Relaxed structures from a DFT study of Si on Hf's site near the interface of Hf0.5Zr0.5O2/SiO2 on Si(001)

They can include metastable forms and reference structures, such as a clean host or a free molecule. Learned potentials proposed many of the starting structures, and made any amorphous part.

A periodic cell (H4Hf16O130Si123Zr16, charge -1, net moment 1 μB), relaxed in r2SCAN:
289
Lattice="10.8885 0 0 0 10.8885 0 1.0861 -0.355 38.0228" pbc="T T T"
O 2.865 2.75 0.163
O 8.331 8.135 0.206
Si 9.474 9.293 0.243
Si 4.044 3.877 0.279
Si 1.604 1.749 0.426
Si 2.024 7.075 0.376
Si 4.127 9.413 0.413
Si 7.215 6.99 0.492
Si 7.526 1.82 0.57
Si 9.204 3.601 0.6
Si 0.262 8.181 1.531
Si 2.852 0.076 1.614
Si 8.511 0.046 1.709
Si 5.695 2.814 1.651
Si 3.053 5.491 1.718
Si 5.656 8.223 1.741
Si 8.333 5.409 1.792
Si 0.121 2.792 1.857
Si 4.298 1.406 2.972
Si 9.811 6.824 2.988
Si 1.553 9.556 2.994
Si 7.061 9.601 3.04
Si 1.586 4.186 3.067
Si 4.368 6.831 3.126
Si 9.808 1.32 3.193
Si 6.952 4.132 3.157
Si 5.659 0.057 4.378
Si 8.376 2.734 4.438
Si 2.957 2.769 4.371
Si 0.243 5.522 4.434
Si 2.939 8.218 4.382
Si 8.433 8.196 4.362
Si 0.287 -0.022 4.49
Si 5.675 5.499 4.532
Si 1.638 1.403 5.785
Si 7.01 1.391 5.78
Si 4.28 4.111 5.798
Si 9.764 4.122 5.769
Si 1.597 6.875 5.779
Si 7.09 6.868 5.801
Si 9.765 9.527 5.791
Si 4.316 9.573 5.757
Si 8.395 0.028 7.111
Si 0.247 2.762 7.127
Si 5.669 2.762 7.134
Si 2.942 5.504 7.132
Si 5.696 8.225 7.133
Si 2.986 0.051 7.154
Si 8.427 5.482 7.158
Si 0.238 8.191 7.159
Si 4.35 1.412 8.521
Si 9.751 1.394 8.47
Si 1.595 4.148 8.491
Si 7.033 4.116 8.492
Si 4.331 6.842 8.488
Si 9.779 6.839 8.535
Si 1.606 9.561 8.492
Si 7.063 9.579 8.504
Si 11.095 0.013 9.822
Si 8.383 2.743 9.845
Si 2.996 2.821 9.834
Si 5.731 0.06 9.869
Si 5.688 5.482 9.859
Si 11.134 5.479 9.886
Si 2.99 8.217 9.851
Si 8.404 8.207 9.878
Si 1.604 1.413 11.064
Si 9.714 4.121 11.194
Si 7.027 6.846 11.23
Si 1.629 6.859 11.213
Si 4.394 9.568 11.199
Si 7.065 1.399 11.286
Si 4.36 4.142 11.273
Si 9.746 9.57 11.26
Si 3.01 0.125 12.399
Si 11.102 2.692 12.415
Si 8.373 5.49 12.59
Si 3.014 5.56 12.604
Si 5.721 8.216 12.638
Si 11.156 8.214 12.573
Si 8.37 -0.003 12.686
Si 5.722 2.772 12.665
Si 1.569 4.081 13.685
Si 1.716 9.646 13.743
Si 4.322 1.352 13.93
Si 9.834 1.358 13.906
Si 9.781 6.855 13.924
Si 7.047 4.154 14.062
Si 4.3 6.954 14.066
Si 7.048 9.524 14.153
Si 2.664 2.57 15.05
Si 10.988 5.22 15.059
Si 0.604 0.229 15.155
Si 8.783 2.986 15.184
Si 3.327 8.819 15.224
Si 5.143 10.445 15.242
Si 5.895 5.815 15.357
Si 8.303 7.897 15.454
O 1.607 1.444 15.589
O 9.895 4.117 15.645
O 7.126 6.812 15.746
H 0.901 5.84 16.137
O 3.08 3.418 16.368
O 8.282 2.176 16.51
H 5.419 -0.007 16.64
O 11.245 10.299 16.553
O 2.536 8.713 16.681
O 5.176 5.528 16.787
O 8.985 8.163 16.923
Si 1.335 9.426 17.538
O 6.511 3.564 17.712
Si 2.633 3.439 17.931
Si 7.917 2.791 17.973
O 10.112 5.992 17.969
O 1.118 4.046 18.073
Si 5.381 4.656 18.135
Si 9.845 7.575 18.187
O 11.283 8.313 18.222
O 9.265 3.584 18.422
O 2.729 1.936 18.489
O 3.878 4.234 18.61
Si 10.55 4.571 18.641
O 1.999 10.333 18.688
O 7.535 1.655 19.022
O 6.049 5.401 19.386
Si 2.14 0.839 19.508
O 9.06 7.829 19.591
O 0.655 1.402 19.887
O 6.801 10.278 20.056
O 10.731 4.783 20.219
Si 7.66 0.735 20.329
O 9.244 0.381 20.478
O 3.006 0.657 20.843
Si 6.382 4.949 20.914
Si 10.533 1.107 21.092
O 7.844 4.273 21.089
Si 9.022 8.01 21.204
Si 6.145 9.24 21.161
O 5.221 3.919 21.464
O 7.185 1.393 21.705
O 3.311 5.714 21.736
O 6.311 6.299 21.748
Zr 9.707 4.495 21.846
O 7.561 8.533 21.809
O 10.124 8.96 21.812
O 10.14 2.435 21.992
O 9.155 6.58 22.006
O 1.634 7.721 22.102
O 2.718 3.159 22.203
Si 3.865 4.281 22.247
O 4.285 8.194 22.159
O 11.252 0.304 22.306
Si 3.087 7.154 22.429
O 5.642 10.193 22.458
Hf 3.012 1.039 22.796
Zr 0.714 9.188 23.118
O 11.282 4.887 23.193
O 2.623 9.969 23.292
Zr 7.445 6.558 23.36
Hf 6.572 0.878 23.515
O 4.81 1.828 23.521
O 1.566 1.863 23.878
O 3.848 4.459 23.93
O 8.83 4.859 23.95
Hf 10.435 1.547 24.003
O 6.43 4.882 23.988
Zr 4.524 9.086 24.025
O 8.421 1.936 24.083
O 3.29 7.067 24.124
Hf 1.791 3.873 24.242
O 5.866 7.505 24.301
O 11.473 7.815 24.678
Zr 10.364 6.034 24.803
O 8.703 7.446 24.844
O 10.621 10.613 24.764
O 6.188 10.177 24.871
O 3.573 0.417 25.147
Zr 7.528 3.576 25.14
Hf 4.988 5.833 25.114
O 10.91 3.106 25.314
O 6.507 1.697 25.517
O 1.326 5.475 25.565
Zr 4.452 2.208 25.712
O 2.636 3.062 26.002
Hf 2.131 7.324 26.046
O 3.655 8.782 25.986
O 5.546 3.989 26.133
O 6.682 6.222 26.448
O 3.72 6.037 26.623
O 8.573 9.749 26.56
O 9.704 5.957 26.686
Hf 8.25 7.561 26.82
Hf 10.486 10.429 26.819
Zr 6.773 10.635 26.766
O 1.396 0.786 26.947
O 1.22 9.113 26.909
Zr 2.987 10.471 26.908
O 9.877 1.456 27.095
O 7.964 3.717 27.05
Hf 0.882 2.729 27.207
O 4.673 0.915 27.389
O 6.453 8.807 27.609
Zr 6.449 4.899 28.029
O 1.842 6.878 28.115
O 9.911 7.91 28.09
O 7.234 1.109 28.226
O 10.344 3.894 28.296
O 2.172 3.772 28.428
Hf 8.845 2.461 28.478
Zr 3.303 5.48 28.598
O 4.825 3.683 28.659
O 7.982 6.148 28.686
Hf 9.905 5.843 28.825
O 2.732 9.671 28.932
O 10.561 10.326 28.932
O 5.159 6.418 28.963
Zr 11.666 8.501 29.032
Zr 5.549 1.848 29.265
O 0.863 1.853 29.469
O 7.254 3.408 29.51
Hf 5.737 8.345 29.457
O 5.343 10.457 29.724
O 3.67 1.466 29.98
O 11.01 6.928 30.21
Hf 2.317 2.946 30.289
O 9.201 1.826 30.385
O 2.821 5.106 30.494
O 7.35 8.24 30.456
Hf 3.525 10.327 30.583
Zr 10.846 0.463 30.672
O 9.512 4.628 30.839
O 4.377 8.458 30.986
O 0.903 9.344 30.971
O 5.816 2.442 31.357
Zr 7.881 3.208 31.503
O 1.934 0.835 31.714
O 1.019 3.643 31.769
Si 7.681 8.411 32.024
Si 10.547 4.474 32.054
O 3.482 3.354 32.157
O 7.041 4.927 32.171
Hf 11.134 7.84 32.202
O 9.14 7.849 32.296
O 9.859 0.079 32.415
O 2.362 7.196 32.362
O 7.43 9.95 32.435
Si 4.802 2.57 32.618
Zr 2.481 5.155 32.574
O 11.19 5.794 32.719
O 7.782 1.697 32.789
O 6.478 7.588 32.846
O 3.187 9.82 32.803
Hf 4.034 7.944 33.026
Si 8.386 0.23 33.05
Si 2.726 0.455 33.098
O 4.232 1.109 33.053
O 4.709 5.939 33.071
O 9.741 3.578 33.184
Si 6.356 5.941 33.189
O 5.418 3.311 33.943
O 11.189 8.699 34.006
O 1.906 0.765 34.427
O 2.401 5.209 34.55
O 7.181 5.84 34.602
O 8.24 0.049 34.679
Si 9.968 3.436 34.831
O 3.398 7.636 34.912
O 11.493 2.878 35.184
O 9.252 7.471 35.341
O 3.468 2.548 35.446
O 8.78 2.509 35.385
O 9.627 4.91 35.395
Si 10.748 8.148 35.44
Si 1.942 1.95 35.538
Si 5.096 2.802 35.466
Si 2.431 6.482 35.542
O 6.183 1.579 35.643
Si 8.479 6.065 35.56
Si 7.794 1.244 35.667
O 11.815 7.006 35.865
O 5.434 3.828 36.699
O 10.794 9.255 36.67
O 1.864 1.272 37.016
O 2.88 5.918 37.008
O 7.861 6.016 37.069
O 8.14 0.789 37.175
H 5.861 9.63 37.226
H 10.792 3.676 37.303
O 4.131 7.922 37.968

A periodic cell (H4Hf16O130Si123Zr16), relaxed in r2SCAN:
289
Lattice="10.8885 0 0 0 10.8885 0 1.0861 -0.355 38.0228" pbc="T T T"
O 2.857 2.742 0.171
O 8.319 8.122 0.224
Si 4.033 3.871 0.318
Si 9.46 9.281 0.296
Si 2.007 7.058 0.414
Si 4.105 9.396 0.433
Si 1.597 1.744 0.455
Si 7.204 6.979 0.527
Si 7.511 1.813 0.604
Si 9.187 3.59 0.626
Si 2.835 0.062 1.634
Si 0.245 8.162 1.568
Si 8.489 0.035 1.743
Si 5.678 2.8 1.682
Si 8.317 5.396 1.821
Si 3.035 5.477 1.754
Si 5.636 8.21 1.762
Si 0.105 2.782 1.88
Si 4.277 1.391 2.996
Si 9.79 6.808 3.019
Si 1.537 9.545 3.019
Si 1.564 4.173 3.095
Si 7.037 9.587 3.066
Si 9.79 1.31 3.218
Si 6.934 4.12 3.183
Si 4.351 6.82 3.152
Si 5.635 0.042 4.401
Si 2.933 2.753 4.393
Si 2.919 8.205 4.405
Si 8.408 8.181 4.385
Si 0.266 -0.037 4.511
Si 8.355 2.72 4.46
Si 0.22 5.506 4.461
Si 5.654 5.484 4.556
Si 1.613 1.388 5.805
Si 6.986 1.377 5.798
Si 4.255 4.096 5.816
Si 9.739 4.107 5.792
Si 1.575 6.862 5.798
Si 7.066 6.854 5.822
Si 9.741 9.513 5.808
Si 4.291 9.558 5.779
Si 8.369 0.012 7.126
Si 0.221 2.745 7.146
Si 5.64 2.744 7.149
Si 2.917 5.489 7.148
Si 2.958 0.035 7.172
Si 8.4 5.466 7.177
Si 0.211 8.175 7.175
Si 5.669 8.208 7.152
Si 4.323 1.392 8.535
Si 9.722 1.378 8.487
Si 1.57 4.132 8.502
Si 7 4.1 8.503
Si 4.301 6.827 8.505
Si 9.753 6.823 8.548
Si 1.576 9.546 8.507
Si 7.037 9.562 8.515
Si 11.062 -0.006 9.836
Si 2.966 2.802 9.842
Si 5.703 0.038 9.879
Si 8.346 2.725 9.854
Si 5.656 5.463 9.871
Si 11.107 5.46 9.894
Si 2.958 8.202 9.864
Si 8.375 8.19 9.886
Si 1.572 1.396 11.07
Si 9.679 4.106 11.193
Si 1.594 6.843 11.223
Si 6.998 6.831 11.233
Si 4.365 9.549 11.21
Si 7.032 1.378 11.294
Si 4.327 4.12 11.28
Si 9.711 9.551 11.273
Si 2.985 0.114 12.402
Si 11.053 2.668 12.41
Si 2.977 5.536 12.602
Si 8.348 5.481 12.589
Si 5.688 8.187 12.646
Si 11.117 8.192 12.584
Si 8.332 -0.025 12.697
Si 5.688 2.748 12.67
Si 1.511 4.07 13.667
Si 1.691 9.624 13.731
Si 4.286 1.34 13.947
Si 9.797 1.334 13.914
Si 9.737 6.842 13.947
Si 7.029 4.133 14.045
Si 4.276 6.907 14.068
Si 7.001 9.505 14.161
Si 2.609 2.57 15.027
Si 0.581 0.206 15.14
Si 10.944 5.199 15.068
Si 8.749 2.97 15.185
Si 3.295 8.768 15.197
Si 5.092 10.417 15.25
Si 5.874 5.763 15.356
Si 8.241 7.881 15.469
O 1.568 1.433 15.582
O 9.862 4.089 15.675
O 7.073 6.788 15.778
H 0.856 5.814 16.148
O 2.988 3.482 16.324
O 8.204 2.171 16.506
O 11.22 10.255 16.531
O 2.482 8.602 16.64
H 5.365 -0.054 16.655
O 5.189 5.384 16.783
O 8.906 8.163 16.953
Si 1.303 9.347 17.486
O 6.431 3.408 17.909
Si 2.541 3.457 17.878
Si 7.882 2.692 18.004
O 9.993 5.965 17.977
O 1.047 4.087 18.09
Si 5.33 4.572 18.166
Si 9.785 7.557 18.186
O 11.235 8.265 18.203
O 2.522 1.92 18.331
O 9.207 3.524 18.457
O 3.813 4.161 18.621
Si 10.462 4.556 18.639
O 2.021 10.259 18.607
O 7.629 1.454 18.991
Si 2.038 0.796 19.354
O 5.979 5.405 19.384
O 9.05 7.808 19.629
O 11.406 1.182 19.813
O 6.636 10.162 20.07
O 10.64 4.774 20.228
Si 7.594 0.579 20.325
O 9.138 0.12 20.605
O 2.996 0.804 20.647
Si 6.363 4.952 20.895
O 4.836 8.304 20.929
Si 10.459 0.917 21.076
O 7.785 4.204 21.057
Si 9.061 7.933 21.241
O 2.104 8.31 21.176
O 3.456 6.012 21.336
Si 6.136 9.207 21.278
O 5.169 4.008 21.514
Si 3.5 7.615 21.611
O 7.09 1.296 21.67
Zr 9.631 4.383 21.824
O 6.343 6.285 21.767
O 7.577 8.512 21.798
O 10.098 2.31 21.895
O 10.301 8.686 21.878
Si 3.831 4.659 22.139
O 9.087 6.495 22.051
O 2.73 3.471 22.174
O 11.226 0.158 22.294
Hf 3.098 1.316 22.527
O 5.631 10.11 22.551
Zr 1.167 9.07 22.767
O 11.223 4.884 23.133
O 3.433 7.86 23.232
O 2.833 10.324 23.194
Zr 7.395 6.556 23.417
Hf 6.614 0.882 23.552
O 4.796 1.81 23.605
O 1.597 1.937 23.654
O 3.718 5 23.785
Hf 10.495 1.521 23.954
O 6.403 4.85 24.03
O 8.812 4.87 24.004
O 8.436 1.959 24.051
Hf 1.815 3.946 24.149
Zr 4.473 9.329 24.247
O 5.76 7.5 24.322
O 0.799 7.831 24.436
Zr 10.365 6.154 24.64
O 8.698 7.501 24.824
O 10.639 -0.145 24.909
O 6.367 10.183 24.896
Zr 7.561 3.578 25.172
Hf 5.055 5.819 25.227
O 10.994 3.038 25.272
O 3.862 0.177 25.386
O 1.285 5.494 25.473
O 6.539 1.711 25.551
Zr 4.493 2.139 25.841
O 2.714 3.071 25.843
O 3.505 8.631 25.968
O 5.536 3.981 26.199
Hf 1.971 7.272 26.185
O 6.742 6.226 26.476
O 3.604 6.059 26.575
O 9.859 6.119 26.615
O 8.62 9.744 26.671
Zr 6.833 -0.216 26.834
Hf 8.33 7.564 26.84
Hf 10.506 10.483 26.881
O 1.54 0.795 27.019
O 1.189 9.101 27
O 8.017 3.732 27.075
Zr 2.994 10.363 27.062
O 9.982 1.51 27.202
Hf 0.933 2.74 27.16
O 4.731 0.949 27.531
O 6.382 8.875 27.631
Zr 6.531 4.899 28.106
O 1.708 6.774 28.171
O 9.917 7.942 28.192
O 7.322 1.158 28.271
O 10.445 3.951 28.251
O 2.299 3.688 28.368
Hf 8.939 2.527 28.565
Zr 3.347 5.437 28.612
O 4.89 3.723 28.745
O 8.091 6.139 28.661
Hf 10.032 5.887 28.837
O 5.181 6.435 28.93
O 2.807 9.588 29.021
O 10.608 10.357 29.015
Zr 11.656 8.533 29.144
Zr 5.615 1.856 29.345
O 0.858 1.895 29.532
Hf 5.748 8.363 29.502
O 7.319 3.449 29.559
O 5.406 10.483 29.825
O 3.708 1.469 30.023
Hf 2.344 2.944 30.302
O 11.027 6.956 30.29
O 9.228 1.849 30.454
O 2.772 5.116 30.458
O 7.366 8.202 30.48
Hf 3.588 10.344 30.671
Zr 10.877 0.49 30.762
O 9.584 4.629 30.828
O 4.419 8.463 31.038
O 0.914 9.366 31.058
O 5.863 2.466 31.401
Zr 7.928 3.23 31.579
O 1.968 0.846 31.753
O 1.067 3.645 31.818
O 3.537 3.401 32.134
Si 10.59 4.479 32.072
Si 7.698 8.414 32.05
O 7.074 4.961 32.188
O 9.158 7.863 32.336
Hf 11.15 7.851 32.29
O 2.393 7.211 32.396
O 7.452 9.964 32.42
O 9.874 0.1 32.48
Zr 2.513 5.172 32.608
Si 4.831 2.605 32.65
O 7.793 1.704 32.829
O 11.218 5.799 32.751
O 3.236 9.843 32.842
O 6.496 7.606 32.888
Si 8.387 0.233 33.091
Si 2.754 0.475 33.146
O 4.25 1.143 33.068
O 4.729 5.95 33.086
Hf 4.06 7.95 33.094
O 9.746 3.59 33.185
Si 6.378 5.955 33.222
O 5.426 3.345 33.978
O 11.199 8.721 34.069
O 1.919 0.767 34.461
O 2.417 5.213 34.565
O 7.187 5.842 34.632
O 8.208 0.034 34.708
Si 9.971 3.432 34.848
O 3.406 7.626 34.953
O 11.499 2.884 35.183
O 8.786 2.493 35.378
O 9.627 4.907 35.402
O 9.258 7.468 35.367
O 3.468 2.564 35.453
Si 5.096 2.821 35.504
Si 10.749 8.15 35.498
Si 1.945 1.961 35.571
Si 8.485 6.063 35.597
Si 2.432 6.472 35.585
Si 7.786 1.243 35.695
O 6.178 1.591 35.655
O 11.814 6.994 35.882
O 5.43 3.837 36.735
O 10.8 9.249 36.722
O 1.857 1.282 37.038
O 2.87 5.894 37.039
O 7.864 6.001 37.096
O 8.133 0.795 37.197
H 5.836 9.608 37.24
H 10.76 3.657 37.321
O 4.107 7.904 37.987

A periodic cell (H4Hf16O130Si123Zr16, charge -2), relaxed in r2SCAN:
289
Lattice="10.8885 0 0 0 10.8885 0 1.0861 -0.355 38.0228" pbc="T T T"
O 2.866 2.755 0.161
O 8.335 8.134 0.203
Si 9.474 9.296 0.25
Si 4.045 3.883 0.285
Si 1.608 1.752 0.435
Si 2.027 7.083 0.387
Si 4.133 9.417 0.425
Si 7.217 6.993 0.502
Si 7.526 1.823 0.583
Si 9.205 3.603 0.612
Si 0.265 8.188 1.538
Si 2.857 0.081 1.622
Si 8.516 0.049 1.717
Si 5.696 2.822 1.657
Si 3.056 5.496 1.725
Si 8.336 5.414 1.8
Si 5.662 8.226 1.752
Si 0.126 2.795 1.866
Si 4.302 1.413 2.98
Si 9.815 6.829 2.995
Si 1.557 9.563 3.002
Si 1.591 4.191 3.075
Si 4.372 6.835 3.135
Si 7.067 9.605 3.051
Si 9.813 1.322 3.202
Si 6.954 4.138 3.165
Si 5.665 0.064 4.381
Si 8.38 2.739 4.436
Si 2.962 2.775 4.375
Si 0.248 5.529 4.437
Si 2.943 8.224 4.383
Si 8.441 8.201 4.367
Si 0.294 -0.017 4.495
Si 5.679 5.506 4.538
Si 1.645 1.409 5.788
Si 7.018 1.398 5.782
Si 4.286 4.116 5.802
Si 9.768 4.126 5.768
Si 1.604 6.881 5.781
Si 7.097 6.874 5.805
Si 9.774 9.531 5.794
Si 4.321 9.579 5.759
Si 8.403 0.034 7.104
Si 0.254 2.769 7.121
Si 5.677 2.768 7.129
Si 2.95 5.511 7.127
Si 5.702 8.232 7.128
Si 2.994 0.058 7.151
Si 8.435 5.487 7.153
Si 0.247 8.196 7.156
Si 4.359 1.418 8.516
Si 9.758 1.402 8.464
Si 7.041 4.122 8.486
Si 1.602 4.156 8.484
Si 4.338 6.849 8.482
Si 9.787 6.844 8.529
Si 1.615 9.566 8.488
Si 7.071 9.585 8.497
Si 11.103 0.021 9.807
Si 3.005 2.83 9.818
Si 8.391 2.751 9.833
Si 5.697 5.49 9.847
Si 3.001 8.224 9.84
Si 5.742 0.066 9.857
Si 11.143 5.486 9.875
Si 8.412 8.213 9.865
Si 1.615 1.42 11.045
Si 9.722 4.129 11.181
Si 1.64 6.865 11.201
Si 7.038 6.852 11.218
Si 4.408 9.572 11.188
Si 9.756 9.577 11.245
Si 7.075 1.406 11.273
Si 4.37 4.149 11.259
Si 3.023 0.134 12.376
Si 11.113 2.699 12.391
Si 5.733 2.781 12.647
Si 8.384 5.498 12.576
Si 3.027 5.568 12.589
Si 5.734 8.22 12.627
Si 11.167 8.222 12.555
Si 8.381 0.002 12.668
Si 1.58 4.087 13.663
Si 1.73 9.655 13.722
Si 4.332 1.36 13.91
Si 9.847 1.365 13.882
Si 9.794 6.865 13.91
Si 7.059 4.16 14.048
Si 4.313 6.96 14.056
Si 7.064 9.53 14.14
Si 2.673 2.577 15.029
Si 11.002 5.226 15.038
Si 0.615 0.238 15.129
Si 8.799 2.99 15.163
Si 3.343 8.833 15.203
Si 5.157 10.455 15.221
Si 5.91 5.819 15.346
Si 8.32 7.904 15.447
O 1.617 1.451 15.574
O 9.909 4.123 15.625
O 7.142 6.817 15.73
H 0.915 5.84 16.118
O 3.091 3.43 16.345
O 8.309 2.175 16.491
O 11.246 10.304 16.523
H 5.429 0.004 16.619
O 2.553 8.738 16.662
O 5.208 5.53 16.784
O 8.996 8.158 16.922
Si 1.343 9.441 17.511
O 6.525 3.544 17.687
Si 2.654 3.442 17.911
Si 7.943 2.791 17.953
O 10.145 5.997 17.965
O 1.14 4.047 18.068
Si 5.407 4.643 18.123
Si 9.868 7.578 18.183
O 11.304 8.317 18.195
O 9.282 3.601 18.395
O 2.765 1.936 18.459
O 3.898 4.236 18.592
Si 10.572 4.573 18.634
O 1.981 10.355 18.668
O 7.591 1.668 19.021
O 6.08 5.355 19.388
Si 2.165 0.854 19.487
O 9.109 7.826 19.599
O 0.703 1.466 19.892
O 6.934 10.268 20.035
O 10.738 4.768 20.216
Si 7.725 0.744 20.328
O 9.313 0.427 20.5
O 3.028 0.642 20.818
Si 6.38 4.914 20.924
Si 6.147 9.186 21.029
Si 10.603 1.144 21.108
O 7.852 4.262 21.12
Si 9.042 8.017 21.212
O 5.212 3.884 21.466
O 7.201 1.398 21.689
O 3.269 5.65 21.781
O 6.283 6.262 21.755
O 7.578 8.494 21.807
O 10.127 8.996 21.819
Zr 9.722 4.506 21.856
O 10.183 2.446 22.031
O 9.192 6.584 22.016
O 2.69 3.118 22.186
O 1.569 7.653 22.163
O 4.199 8.127 22.192
O 11.358 0.327 22.296
Si 3.853 4.218 22.256
O 5.671 10.13 22.424
Si 3.023 7.082 22.478
Hf 2.936 1.012 22.772
Zr 0.702 9.179 23.141
O 11.286 4.896 23.215
Zr 7.436 6.564 23.332
O 2.613 9.939 23.303
Hf 6.538 0.84 23.462
O 4.762 1.759 23.471
O 1.556 1.884 23.923
O 8.826 4.855 23.944
Hf 10.428 1.558 24.028
O 3.859 4.361 23.953
O 6.428 4.873 23.999
Zr 4.53 9.051 23.965
O 8.418 1.915 24.085
O 3.252 6.968 24.165
Hf 1.776 3.881 24.278
O 5.848 7.476 24.295
O 11.455 7.812 24.711
Zr 10.345 6.033 24.818
O 10.617 10.607 24.76
O 8.68 7.438 24.852
O 6.157 10.166 24.865
Zr 7.519 3.554 25.128
Hf 4.978 5.808 25.121
O 3.499 0.452 25.164
O 10.883 3.114 25.338
O 6.468 1.694 25.466
O 1.294 5.466 25.608
Zr 4.422 2.211 25.652
O 2.616 3.071 26.043
O 3.63 8.789 25.957
Hf 2.126 7.317 26.061
O 5.537 3.978 26.153
O 6.651 6.233 26.465
O 3.716 6.027 26.644
O 8.554 9.747 26.556
O 9.671 5.953 26.698
Zr 6.746 10.637 26.744
Hf 8.228 7.561 26.821
Hf 10.47 10.419 26.821
O 1.207 9.111 26.923
Zr 2.975 10.473 26.899
O 1.371 0.781 26.97
O 7.949 3.711 27.043
O 9.856 1.446 27.092
Hf 0.87 2.726 27.228
O 4.666 0.922 27.372
O 6.431 8.817 27.612
Zr 6.43 4.896 28.025
O 1.841 6.884 28.136
O 9.898 7.909 28.092
O 7.212 1.111 28.208
O 10.319 3.89 28.306
Hf 8.822 2.455 28.468
O 2.141 3.786 28.457
Zr 3.296 5.481 28.615
O 4.801 3.697 28.679
O 7.963 6.145 28.697
Hf 9.883 5.841 28.828
O 2.717 9.671 28.943
O 10.54 10.325 28.938
O 5.148 6.425 28.98
Zr 11.653 8.501 29.037
Zr 5.525 1.848 29.245
O 0.847 1.854 29.481
O 7.234 3.403 29.506
Hf 5.725 8.35 29.459
O 5.328 10.464 29.727
O 3.651 1.467 29.977
O 10.991 6.926 30.217
Hf 2.304 2.947 30.303
O 9.179 1.82 30.382
O 2.818 5.106 30.517
O 7.34 8.252 30.46
Hf 3.511 10.331 30.586
Zr 10.827 0.462 30.673
O 9.495 4.623 30.852
O 4.369 8.464 30.995
O 11.771 9.344 30.978
O 5.798 2.441 31.354
Zr 7.861 3.203 31.496
O 1.923 0.835 31.721
O 1.004 3.642 31.781
Si 7.669 8.414 32.028
Si 10.531 4.471 32.066
O 3.465 3.347 32.175
O 7.029 4.924 32.177
Hf 11.121 7.837 32.205
O 9.127 7.851 32.302
O 9.845 0.086 32.423
O 2.348 7.194 32.369
O 7.418 9.951 32.447
Si 4.792 2.565 32.622
Zr 2.466 5.152 32.585
O 11.175 5.792 32.728
O 7.766 1.699 32.792
O 6.468 7.587 32.848
O 3.17 9.817 32.812
Hf 4.021 7.943 33.028
Si 8.372 0.235 33.058
Si 2.716 0.453 33.104
O 4.225 1.102 33.056
O 4.7 5.938 33.082
O 9.732 3.575 33.199
Si 6.348 5.94 33.195
O 5.412 3.305 33.946
O 11.178 8.7 34.009
O 1.899 0.768 34.434
O 2.395 5.213 34.562
O 7.177 5.842 34.607
O 8.23 0.055 34.688
Si 9.961 3.437 34.843
O 3.39 7.642 34.918
O 11.487 2.878 35.195
O 9.245 7.473 35.346
O 8.772 2.511 35.397
O 3.463 2.55 35.449
O 9.62 4.913 35.406
Si 10.741 8.151 35.446
Si 1.938 1.951 35.548
Si 5.09 2.805 35.473
Si 8.472 6.067 35.569
Si 2.425 6.487 35.552
Si 7.787 1.246 35.681
O 6.176 1.58 35.654
O 11.807 7.009 35.87
O 5.43 3.834 36.7
O 10.791 9.26 36.674
O 1.865 1.272 37.024
O 2.877 5.928 37.017
O 7.856 6.022 37.078
O 8.137 0.791 37.186
H 5.868 9.632 37.238
H 10.789 3.679 37.314
O 4.139 7.925 37.972
